{"compound": "V₂P", "space_group": "Pnma", "system": "Hf dopant on a vanadium site (13-fold site), substitution level 1/16", "method": "PET-MAD-S 1.6 (machine-learned potential)", "substitution energy E_sub [eV]": -0.66}
{"compound": "Mo₂CoNiSi₂", "space_group": "R3m", "system": "Zn dopant on a Si site (4-fold site), substitution level 1/8", "method": "PET-OMat-S (machine-learned potential)", "substitution energy E_sub [eV]": 0.46}
{"compound": "WAlO₄", "space_group": "C2/m", "system": "Zr dopant on an Al site, substitution level 1/6", "method": "r2SCAN+rVV10", "remark": "doubtful: the cell's symmetry or starting geometry may have kept it from a lower structure", "substitution energy E_sub [eV]": 0.71}
{"compound": "Y5Ir3", "space_group": "Cc", "system": "Lu substituting for Y (5-fold site), 1 in 20", "method": "DFT (PBEsol)", "substitution energy E_sub [eV]": -0.09}